First-principles data

| compound | symmetry | case | theory | mean density of states in a window of roughly ±0.4 eV centred on E$_F$ [states/eV per atom] |
|---|---|---|---|---|
| ordered Ba$_{0.5}$Sr$_{0.5}$Zn | P4/mmm, no. 123 | neutral strontium-on-barium antisite, 32 atoms/cell | BEEF-vdW | 0.779 |
| Y3Pd12Bi | P4/mmm | neutral Pd vacancy (site 5 of 5), 32-atom cell | mBEEF | 0.438 |
| Ta$_4$ZrC$_5$ | I4/mmm, no. 139 | tantalum-site titanium (site 2 of 2), 1 of 20 replaced | PBEsol | 0.299 |
| Pd2Ge | P31m | - | r2SCAN+SOC | 0.226 |